{"formula": "BaCaPt", "sg": "P4/nmm", "case": "(100) surface, slab thickness = 11.8 Å", "xc": "DFT-HSE06", "mean density of states in a window of roughly ±0.2 eV centred on EF [states/eV per atom]": 0.469}
{"formula": "SrAgIn", "sg": "P-62m", "case": "(10-10) surface, slab thickness = 13.5 Å", "xc": "DFT-r2SCAN", "mean density of states in a window of roughly ±0.2 eV centred on EF [states/eV per atom]": 0.567}
{"formula": "Y3CuAl5", "sg": "P-62m", "xc": "OFR2", "mean density of states in a window of roughly ±0.2 eV centred on EF [states/eV per atom]": 0.416}
{"formula": "BaGeAs", "sg": "P-6m2", "case": "(11-20) surface, 9.2 Å film", "xc": "optB88-vdW", "mean density of states in a window of roughly ±0.2 eV centred on EF [states/eV per atom]": 0.372}